At the DFT-HSE06 level, RbBaSb in Pnma, no. 62 shows a calculated band gap of 1.7 eV.
At the DFT-r2SCAN level, Ge31Si in P-4m2 shows a formation energy of 0.0 eV/atom.
According to r2SCAN+rVV10, SnSb2 in P4/nmm, no. 129 has a formation energy of 0.0 eV/atom.
At the r2SCAN+rVV10 level, K2In2BiAs in P4mm shows a ratio of the second-greatest to the greatest of the three principal plasma energies of 1, a share of sunlight that a flat surface absorbs of 56 %, a transmittance of daylight through a film 10 nm thick of 38 %, a plasmonic quality −ε1/ε2 at 1550 nm of 0.56, a reflectance at 1550 nm of 56 % and a contrast of the reflectance between polarisations at 1550 nm of 47 points.
According to DFT-HSE06, La2Sn2O7 in Fd-3m has a calculated least direct gap of 4.40 eV and a calculated band gap with spin-orbit coupling of 4.39 eV. Measurements on it find a band gap of 4.5 eV (pyrochlore) and a band gap of 4.3 eV (pyrochlore).
At the DFT-r2SCAN level, PdCd in P63/mmc, no. 194 shows a density of 10.49 g/cm³, a cohesive energy of 2.90 eV/atom and a states at Fermi level of 0.35 per eV per atom.
At the DFT-HSE06 level, Ca3Mg6Si5 in P63/m, no. 176 shows a calculated band gap of 0.6 eV.
At the phonons alone in r2SCAN, at 300 K level, CsCu4S3 in P4/mmm, no. 123 shows a mean free path of electrons at 300 K in r2SCAN of 3.1 nm.